Task: estimate the rev-vdW-DF2//r2SCAN+rVV10 result for the reaction MoO2Cl2 → MoOCl2* + O* at a full inhibitor layer of pyridine (bound by pyridine → C5H4N* + ½ H2; 4.7 per nm²), less one molecule per cell, on clean W(110) (1.48 nm² surface unit cell) (remark: not checked against measurements; the inhibitors move aside, over an unknown barrier).
Answer: ΔEr for forming the adsorbed products from the non-interacting reactants -4.16 eV

Task: estimate the r2SCAN+rVV10//rev-vdW-DF2 result for the elementary step CH3NH* → CH3N* + H* at the Al/Co-terminated (110) surface of CoAl (remark: not checked against measurements; the slab's lower magnetic state isn't used).
Answer: reaction energy with each species adsorbed separately -0.81 eV

Task: estimate the r2SCAN+rVV10 result for the reaction H* + H* → H2(g) (recombinative desorption) at the two atoms of one dimer (Si-H and Si-H) on H-terminated Si(001)-(2×1) under −1.5% biaxial strain (surface cell area 2.29 nm²) (remark: not checked against measurements).
Answer: reaction energy to the separated products 2.22 eV, reaction energy to the adsorbed products, before desorption 2.17 eV and E_des (product) 0.05 eV

Q: What does rev-vdW-DF2 give for the elementary step cyclo[CH(O)CHCHCHCHCH]* → cyclo[CCH(O)CHCHCHCH]* + H* on the Mo(111) surface (remark: not checked against measurements)?
A: The reaction energy with each species adsorbed separately is -0.24 eV.

Q: What does RPBE//r2SCAN+rVV10 give for the reaction C2F3O2* → C2F3O* + O* at a full inhibitor layer of CF3COOH (bound by CF3COOH → C2O2F3* + ½ H2; 6.3 per nm²) on bare Ru(0001) (1.57 nm² cell) (remark: r2SCAN+rVV10 missed its lab check on layers' densities and losses; the products may lie far above their lowest places)?
A: The ΔE_rxn (adsorbed products) is 1.17 eV.

Q: What does RPBE//r2SCAN+rVV10 give for the reaction PH2* → PH* + H* (decomposition of an adsorbed fragment; the group's H moves to a surface Si atom that is two bonds from its site, and its P atom bonds to a surface Ge atom that is two bonds from its site) at the two atoms of one dimer (Si-PH2 and Si-H) on otherwise clean 2×1 surface of fully strained Si0.5Ge0.5(001) on Si, in-plane strain −2.0% (surface cell area 2.36 nm²) (remark: not checked against measurements; one random arrangement of the alloy; the reference surface relaxed to a lower form)?
A: The reaction energy into the product at the optimal site identified is 0.02 eV.

Task: estimate the rev-vdW-DF2 result for the Langmuir–Hinshelwood step EtCp_ad + O_ad → cyclo[C(CHCH3)CHCHCHCH]_ad + OH_ad on Co(0001) (remark: not checked against measurements).
Answer: reaction energy with each species adsorbed separately 0.12 eV

Task: estimate the r2SCAN+rVV10 result for the reaction O-Sn(NMe2)3* + O3 → O-Sn(NMe2)2(NMeCH2-OOOH)* (oxidant's insertion; following O-H* + Sn(NMe2)4 → O-Sn(NMe2)3* + HNMe2; the grafted Sn is bonded to one O of the surface) on hydroxylated α-cristobalite SiO2(101) with 4.9 single silanols per nm² (surface cell area 1.63 nm²) (remark: not checked against measurements).
Answer: reaction energy from separated reactants to product -2.50 eV and energy of reaction from isolated reactants to product, at the best site identified -2.76 eV